{"compound": "F/Si(100) at a coverage of 3.4 nm⁻² (substrate initially bare with p(2×2) buckled dimers)", "system": "recoil ejection of SiF from the surface, COM kick to SiF along the outward normal, 3 Si-Si bonds to slab, group's Si at depth 1.52 Å from topmost atom, A_cell = 1.18 nm², T = 0 K", "method": "r2SCAN molecular dynamics", "remark": "this method missed its lab check on differences between elements' cohesive energies; the threshold for a recoil of one of its atoms alone could be quite different", "recoil energy threshold [eV]": 8.33, "ratio of threshold recoil energy to frozen-atom removal energy": 1.34}